First-principles data

## clean (001)-oriented C54 TiSi₂ surface, Cl atom (bonded to Zr, and to Ti of the surface; Cl-Zr 2.51 Å, Cl-surface Ti 2.45 Å; one of 2 alike) of intact adsorbed ZrCl4, surface coverage 0.64 nm⁻²
PBEsol ΔSCF on r²SCAN+rVV10 geometries results
remark: its lab check passed, but had no case like this; the thin slab distorts; the surface is metastable, as it has a lower form; partly dissociated, with a bond stretched by over 18%
core-level Cl 2p3/2 binding energy (from the Fermi level, calibrated to one measured line): 199.22 eV

## pristine (110) facet of rutile-type TiO₂, Cl atom (in Cl3Hf; bonded to Hf) of the adsorbed product of the step HfCl4 → HfCl3* + Cl*, surface coverage 0.87 nm⁻²
r²SCAN ΔSCF on r²SCAN+rVV10 geometries results
remark: its lab check passed, but had no case like this; the product may have lower forms
core-level Cl 2p3/2 binding energy (from the vacuum level of the adsorbate-free surface, calibrated to one measured line): 204.31 eV

## amorphous Al2O3 with 7.2 OH per nm², Cl atom (bonded to Hf; accepting an H bond from O; Cl-Hf 2.47 Å; one of 2 alike) of intact adsorbed HfCl4, coverage 0.90 per nm²
HSE06 ΔSCF on r²SCAN+rVV10 geometries results
remark: its lab check passed, but had no case like this; one small patch, and a learned potential made the glass; the surface is metastable, as it has a lower form; a bond of the surface opens
core-level Cl 2p3/2 binding energy (from the vacuum level of the adsorbate-free surface, calibrated to one measured line): 202.89 eV

## bare Co(0001) slab, Cl atom (bonded to Mo, and to 3 Co of the surface; one of 2 alike) of intact adsorbed MoCl5, surface coverage 1.19 nm⁻²
r²SCAN ΔSCF on r²SCAN+rVV10 geometries results
remark: its lab check passed, but had no case like this; at best metastable, as a reacted form is lower
core-level Cl 2p3/2 binding energy (from the Fermi level, calibrated to one measured line): 199.04 eV

## bare Ir(111), Cl atom (bonded to 3 Ir of the surface; one of 2 alike) of reacted Cl2 (split into 2 × Cl (on Ir)), coverage 0.98 per nm²
r²SCAN ΔSCF on r²SCAN+rVV10 geometries results
remark: other products may be lower
core-level Cl 2p3/2 binding energy (from the Fermi level, calibrated to one measured line): 198.79 eV

## hydroxylated monoclinic ZrO2(-111), with 4.5 bridging OH per nm², Cl atom (in Cl2HSi; bonded to Si) of reacted SiHCl3 (split into Cl2HSi (on O and Zr) and Cl (on Zr)), coverage 0.75 per nm²
PBEsol ΔSCF on r²SCAN+rVV10 geometries results
remark: its lab check passed, but had no case like this; other products may be lower
core-level Cl 2p3/2 binding energy (from the vacuum level of the adsorbate-free surface, calibrated to one measured line): 203.18 eV

## F-terminated Si(100)-(2×1) (one F per dimer atom), Cl atom (in BCl2; bonded to B; one of 2 alike) of reacted BCl3 (split into BCl2F (with F from the slab, with no bond to the surface) and Cl (on Si)), surface coverage 0.85 nm⁻²
r²SCAN ΔSCF on r²SCAN+rVV10 geometries results
remark: its lab check passed, but had no case like this; other products may be lower
core-level Cl 2p3/2 binding energy (from the vacuum level of the adsorbate-free surface, calibrated to one measured line): 206.08 eV

## bare w-ZnO(101̄0), Cl atom (bonded to 2 Zn of the surface) of the adsorbed product of the step MoO2Cl2 → MoO2Cl* + Cl*, surface coverage 0.75 nm⁻²
HSE06 ΔSCF on r²SCAN+rVV10 geometries results
remark: its lab check passed, but had no case like this; the product may have lower forms
core-level Cl 2p3/2 binding energy (from the vacuum level of the adsorbate-free surface, calibrated to one measured line): 203.79 eV